crystal, space group, case, method, ¹¹B nuclear quadrupole coupling eQV_zz/h [MHz], local spin population from Voronoi analysis [electrons]
BN, F-43m, "interstitial B, charge 0, spin 1/2, about C2v symmetry, nucleus: B with 4 N at 1.52 to 1.57 Å, 4.51 Å from the atom with the most spin, mean of 4 alike", r²SCAN on HSE06 geometries, 0.23, 0.005